Simulation summary

RuW (space group Pmma)
functional: MS-B86bl
N(E) within ~0.4 eV of EF: 1.041 states/eV per atom

Pd₃Ca₂Sb (space group P6₃/mmc), (10-10) facet, 9.7 Å thick
functional: LDA
work function: 2.56 eV

CrLaP₂O₈ (space group P-3), phosphorus-site tin, 1 out of 6
functional: PBEsol
ΔE_sub: 5.68 eV

SrGe2As2, neutral As vacancy in a sheet, 35-atom cell, from the pure elements
functional: PBEsol
E_form: 2.28 eV

GaPdRu₂Sc₄ (space group R-3m), (11-20) facet, 9.1 Å thick
functional: r²SCAN
N(E) within ~0.2 eV of EF: 0.652 states/eV per atom

Ti2ZnSn (space group I4/mmm), (100) surface, 8.0 Å film
functional: rev-vdW-DF2
N(E) within ~0.2 eV of EF: 1.066 states/eV per atom

Al₂InP₂As (space group P6₃mc), (10-10) facet, 6.9 Å thick
functional: PBEsol+D3
ionisation energy: 4.94 eV

Sr₄Ba₅ (space group I4/mmm), neutral hydrogen in an interstitial position, supercell size: 27 atoms, chemical potential limit: Ba-rich
functional: r²SCAN
E_form: -0.81 eV

Rh7In (space group Fm-3m), neutral In vacancy, 32-atom cell, In-rich
functional: PBEsol
E_form: 2.53 eV

rutile GeO₂, germanium-site rhodium, 1 out of 8
functional: LDA
remark: doubtful: differences from other cells or methods may come from unequal k-meshes, smearings or other settings
maximum atom-resolved spin moment: 0.523 μ_B

CuAsTe₃ (space group P2₁), arsenic-site sulfur, 1 out of 8
functional: r²SCAN
unit-cell parameter a: 4.152 angstrom
lattice constant b: 7.448 angstrom
c-axis length: 9.808 angstrom
average distance from the dopant site to its 6 nearest neighbors: 3.221 angstrom
volume change per atom: 4.022 %

Sn₄Cu₃PdSr₂ (space group C222), strontium-site zirconium, 1 out of 6
functional: vdW-DF2
remark: doubtful: it includes the strain energy of another functional's geometry
ΔE_sub: 2.61 eV